Computed values

Nb36CrSi23(111) surface in No. 25, NM calculation by GGA-PBEsol => surface energy γ 2.52 J/m^2